Calculated properties

| compound | space group | case | functional | remark | result |
|---|---|---|---|---|---|
| trigonal TaWCrC | #164 | uniaxial strain ε = -2.4% along [0001] | r2SCAN | - | DOS near E_F (about ±0.2 eV) 0.705 states/eV per atom |
| NiPtAl3 | P3m1 | - | revPBE | - | DOS near E_F (about ±0.2 eV) 0.206 states/eV per atom |
| Fe6GeSi | P4/mmm | -2% biaxial strain in the (001) plane | PW91 | - | DOS near E_F (about ±0.2 eV) 0.755 states/eV per atom; spin polarization P close to the Fermi level -62.67 %; maximum local spin moment 2.194 μB |
| hexagonal HfNi2Sb | #194 | - | WC | - | DOS near E_F (about ±0.2 eV) 0.696 states/eV per atom |
| hexagonal Al2B2N3Sb | #187 | - | LDA | - | DOS near E_F (about ±0.2 eV) 0.458 states/eV per atom |
| IrPt2NiSi2 | R-3m | - | WC | - | DOS near E_F (about ±0.2 eV) 0.600 states/eV per atom |
| tetragonal Mn6AlSnC2 | #123 | - | PBEsol | - | DOS near E_F (about ±0.2 eV) 0.751 states/eV per atom; spin polarization P close to the Fermi level -41.94 %; maximum local spin moment 1.199 μB |
| tetragonal AgIn | #123 | under biaxial strain of +3% in the (110) plane, other dimensions fixed | PBEsol+D3(BJ) | - | DOS near E_F (about ±0.2 eV) 0.347 states/eV per atom; average v_F 12.23 10⁵ m/s |
| orthorhombic NbMo4 | #69 | - | LDA | - | DOS near E_F (about ±0.2 eV) 0.547 states/eV per atom |
| orthorhombic Mn2FeCo | #47 | - | LDA | doubtful | DOS near E_F (about ±0.2 eV) 1.480 states/eV per atom |
| tetragonal LaAgPb5 | #123 | - | r2SCAN | - | DOS near E_F (about ±0.2 eV) 0.425 states/eV per atom |
| rutile-type CrO2 | - | - | rSCAN | - | DOS near E_F (about ±0.2 eV) 0.171 states/eV per atom; spin polarization P close to the Fermi level 100 %; maximum local spin moment 2.263 μB |